{"formula": "Al2As3B4P3", "sg": "Cm", "xc": "PET-OMat-S (machine-learned potential)", "polycrystalline longitudinal elastic wave velocity vl [km/s]": 7.294, "polycrystalline transverse sound velocity [km/s]": 4.316, "θD from elastic constants [K]": 569.1}